First-principles data

compound	space group	theory	remark	result
tetragonal Br2Cl4Cs2InNa	I4/mmm, tetragonal	DFT (LDA)	-	harmonic average of the effective mass of holes over crystal directions 1.166 mₑ
orthorhombic MgMoO4	Cmcm, orthorhombic	DFT-PBEsol	-	harmonic average of the effective mass of holes over crystal directions 1.362 mₑ; G_H 40.94 GPa; polycrystalline Young's modulus (Hill) 100.6 GPa; Voigt-Reuss-Hill Poisson ratio ν_VRH 0.229; v_L (polycrystal) 5.466 km/s
LiBiW2O8	I-4	DFT (LDA)	-	harmonic average of the effective mass of holes over crystal directions 1.681 mₑ
tetragonal AlInSe4Zn	I-4, tetragonal	DFT (LDA)	-	harmonic average of the effective mass of holes over crystal directions 0.275 mₑ; G_H 23.40 GPa; polycrystalline Young's modulus (Hill) 59.27 GPa; elastic tensor component C11 61.73 GPa; elastic tensor component C12 28.85 GPa; elastic tensor component C13 34.71 GPa
monoclinic Be2S3SeZn2	Pm, monoclinic	DFT (r2SCAN)	-	harmonic average of the effective mass of holes over crystal directions 0.522 mₑ
cubic Cl6Cs2GeZn	Fm-3m, cubic	vdW-DF3-opt1	-	harmonic average of the effective mass of holes over crystal directions 0.627 mₑ
cubic O6Ra2TaTl	Fm-3m, cubic	LAK	doubtful	harmonic average of the effective mass of holes over crystal directions 1.869 mₑ
rhombohedral CdGeO3	R-3c, rhombohedral	DFT (r2SCAN)	-	harmonic average of the effective mass of holes over crystal directions 1.916 mₑ; max. Γ phonon freq. (computed cell) 760.6 cm^-1
monoclinic AlCu2GaSe2Te2	C2, monoclinic	DFT (r2SCAN)	-	harmonic average of the effective mass of holes over crystal directions 0.265 mₑ
BaTaNbO6	Cm	mTASK	doubtful	harmonic average of the effective mass of holes over crystal directions 1.319 mₑ
monoclinic BrOSr	C2/m, monoclinic	r²SCAN+D3(BJ)	doubtful	harmonic average of the effective mass of holes over crystal directions 5.983 mₑ
hexagonal AsBeCs	P-6m2, hexagonal	DFT (r2SCAN)	doubtful	harmonic average of the effective mass of holes over crystal directions 0.374 mₑ
rhombohedral CdRhScZn3	R3m, rhombohedral	AM05	-	harmonic average of the effective mass of holes over crystal directions 0.149 mₑ
tetragonal In3NaP2Se2	P-4m2, tetragonal	OFR2	-	harmonic average of the effective mass of holes over crystal directions 0.367 mₑ
Ra2MgSeO6	Fm-3m	MGGAC	doubtful	harmonic average of the effective mass of holes over crystal directions 2.135 mₑ
orthorhombic ordered Cd0.8Zn0.2Te	Imm2, orthorhombic	DFT-PBEsol	-	harmonic average of the effective mass of holes over crystal directions 0.158 mₑ; G_H 15.62 GPa; polycrystalline Young's modulus (Hill) 41.78 GPa; Voigt-Reuss-Hill Poisson ratio ν_VRH 0.337; v_L (polycrystal) 3.301 km/s